DFT results

compound, space group, method, result
CsAlMo2O8, P-3m1, G0W0 with the Bethe-Salpeter equation (from r²SCAN), calculated optical gap E_opt from G_0W_0 plus the Bethe-Salpeter equation 4.46 eV; energy of the lowest-lying direct excitonic state at the G₀W₀+BSE level 4.46 eV; calculated exciton binding energy included in the optical gap 2.39 eV
Cu2Ga3P5Zn2, #119, DFT (r2SCAN), net spin moment 0.0 μB per atom